DFT results

Within HSE06, monoclinic Pt6Mn5Fe [C2/m] (remark: not the ground state; doubtful: it includes the strain energy of another functional's geometry) is found to have a heat of formation of -0.54 eV per atom.
tetragonal Mo2Au [I4/mmm] (under 15 GPa pressure) was studied in PBEsol, where its density of states within about 0.2 eV of the Fermi energy equals 0.706 states/eV per atom and its mean Fermi velocity ⟨v_F⟩ equals 5.758 10⁵ m/s.
orthorhombic Mo3Co3Pt2 [Pmm2] was studied in LDA, where its density of states within about 0.2 eV of the Fermi energy equals 1.167 states/eV per atom, its DOS spin polarization near E_F equals -29.79 % and its largest atomic spin magnetic moment equals 1.510 μB.
orthorhombic CdZn4S2Se3 [Imm2] was studied in r²SCAN, where its average volume per atom equals 22.5 Å3/atom.
Within LDA (VWN), rhombohedral CdZn3O4 [R-3m] is found to have a conduction-band effective mass of 0.15 m_e.
Within r²SCAN, NaRuFeP2 [C2] is found to have a density of states within about 0.4 eV of the Fermi energy of 0.499 states/eV per atom and an energy difference ΔE with respect to the I-4m2 ordered configuration of -14.91 meV atom⁻¹.
Within HSEsol, orthorhombic CdHg4Se3STe [C2221] (-1% (010) biaxial strain) is found to have an average volume per atom of 28.5 Å3/atom.
orthorhombic Ba2HfSTe2Se [Immm] (+0.8% (010) biaxial strain) was studied in r²SCAN, where its average volume per atom equals 33.0 Å3/atom.
Within WC, monoclinic ScHfTi2N4 [P2/m] is found to have a density of states within about 0.2 eV of the Fermi energy of 0.372 states/eV per atom.
Within evGW@r2SCAN, KTlCl4 [I41/a] is found to have a calculated bandgap of 6.08 eV.
orthorhombic Al3BAs3Sb [Amm2] (uniaxially strained by -1% along [001]) was studied in r2SCANh, where its calculated bandgap equals 1.49 eV.
alpha-bismuth ((10-10)-plane biaxial strain: +2%, cell clamped out of plane) was studied in r2SCAN+D3(BJ), where its density of states within about 0.2 eV of the Fermi energy equals 0.082 states/eV per atom.